With LDA (VWN), we obtain for KNiGaF6 in P312 (spins parallel) a calculated band gap of 1.3 eV.

With DFT (PBEsol), we obtain for Sc3AlO6 in R3 a calculated band gap of 4.3 eV.